According to PET-MAD-S 1.6 (machine-learned potential), Ga5N2PAs2 [#160] has an E_form of -0.24 eV per atom.
At the DFT-LDA level, Sn4Hg4Te3Se5 [Cmm2] (remark: doubtful: it includes the strain energy of another functional's geometry) shows an E_form of -0.15 eV per atom.